Task: estimate the r2SCAN+rVV10 result for Sn5SbTe4 (#87).
Answer: width of hyperbolic range 0.00 eV and mean interband ε2 from 800 to 2500 nm 38

Q: What does r²SCAN give for La3Y2NbN6 (#12)?
A: The states at the Fermi level is 0.23 per eV per atom.

Task: estimate the r²SCAN result for Cu5GeP (#123).
Answer: wavelength (dip in reflectance) 540 nm and reflectance (dip in reflectance) 33 %

Q: What does r²SCAN give for TiNbMoAl (#216)?
A: The nearest neighbours (Nb–Mo) is 2.77 Å, the nearest neighbours (Ti–Al) is 2.77 Å and the nearest neighbours (Ti–Mo) is 2.77 Å.

Q: What does r²SCAN give for HfAu4 (#87)?
A: The elastic constant (C16) is 5.7 GPa.

Q: What does r2SCAN+U+rVV10 give for VBr2Cl (Cmcm)?
A: The volume is 27 Å³ per atom.

Task: estimate the r²SCAN result for Hf4AgIn (#65).
Answer: mean Bader basin volume (Hf) 19.2 Å³, mean Bader basin volume (Ag) 23.8 Å³ and mean Bader basin volume (In) 24.9 Å³

Q: What does r²SCAN give for Ti2Ir6B (#225)?
A: The calculated band gap is 0.0 eV.

Task: estimate the r²SCAN result for Li2LaPrO2Se2 (P4mm).
Answer: nearest neighbours (La–O) 2.37 Å, nearest neighbours (Pr–O) 2.37 Å and nearest neighbours (Li–Se) 2.55 Å

Q: What does r²SCAN give for InB3O6 (#72)?
A: The field gradient Vzz (In) is 6.53 ×10²¹ V/m², the field gradient's asymmetry (In) is 0.67, the quadrupole coupling size (In) is 122 MHz and the highest NQR line (In) is 19.6 MHz.

Task: estimate the r2SCAN+rVV10 result for BaTaSbS6 (#149).
Answer: electrons per atom (filled shells, Ba 5p) 6.0, band centre from the valence band top (filled shells, Ba 5p) -12.09 eV, electrons per atom (filled shells, Ta 5d) 3.5, electrons per atom (filled shells, Sb 5s) 1.4, band centre from the valence band top (filled shells, Sb 5s) -9.98 eV and electrons per atom (filled shells, Sb 5p) 2.4

Task: estimate the HSE06 result for iron(III) fluoride (#227).
Answer: sizes of the largest moments within atomic spheres (Fe) 4.13 μB and sizes of the largest moments within atomic spheres (F) 0.16 μB
In experiments on it, the ordered moment is 3.32 μB (pyrochlore, for Fe, neutron diffraction).

Q: What does r²SCAN give for K6ZnO4 (#186)?
A: The energy above hull is 0.0 meV/atom, the cohesive energy is 2.97 eV/atom and the density is 3.01 g/cm³.

Task: estimate the r2SCAN+rVV10 result for CaGeSe2 (Pmn21).
Answer: bulk modulus 50 GPa

Q: What does r²SCAN give for CaTa4N6 (#63)?
A: The wavelength (dip in reflectance) is 410 nm and the reflectance (dip in reflectance) is 28 %.

Task: estimate the r²SCAN result for Y3RhPd (#2).
Answer: field gradient Vzz (Rh) -10.6 ×10²¹ V/m², field gradient's asymmetry (Rh) 0.40, field gradient Vzz (Pd) -9.93 ×10²¹ V/m², field gradient's asymmetry (Pd) 0.49, quadrupole coupling size (Pd) 158 MHz and highest NQR line (Pd) 45.6 MHz

Q: What does r²SCAN give for Zr12Zn3In (#123)?
A: The resistivity times mean free path along worst axis is 17.0 ×10⁻¹⁶ Ω m².

Q: What does HSE06 give for Mg3Ta2O8 (C2/c)?
A: The calculated least direct gap is 6.28 eV, the calculated band gap with spin-orbit coupling is 6.23 eV and the calculated least direct gap with spin-orbit coupling is 6.23 eV.

Task: estimate the r²SCAN result for Ir3Ge2 (#63).
Answer: states at the Fermi level 0.30 per eV per atom

Q: What does r²SCAN give for WRh6Pt2 (#12)?
A: The permittivity at 633 nm (ε1) is -23 and the permittivity at 633 nm (ε2) is 39.

Q: What does r²SCAN give for Ba2Co2P2N (#12)?
A: The quadrupole coupling size (Co) is 50.7 MHz, the highest NQR line (Co) is 10.6 MHz, the field gradient Vzz (P) is 1.89 ×10²¹ V/m², the field gradient's asymmetry (P) is 0.88, the field gradient Vzz (N) is 1.19 ×10²¹ V/m² and the field gradient's asymmetry (N) is 0.94.

Task: estimate the r2SCAN+rVV10 result for dimethyltellurium diiodide (#15).
Answer: gap slope with pressure -314 meV/GPa, calculated gap slope with log volume 2.79 eV, calculated least direct gap slope with log volume 2.79 eV and hydrostatic bulk modulus 8.9 GPa

Q: What does r²SCAN give for Na3GaRh2O6 (#12)?
A: The electrons per atom (filled shells, O 2p) is 5.0 and the band centre from the valence band top (filled shells, O 2p) is -3.93 eV.

Q: What does r²SCAN give for Pt3CuZn4 (I4/mmm)?
A: The nearest neighbours (Cu–Zn) is 2.64 Å and the nearest neighbours (Pt–Zn) is 2.64 Å.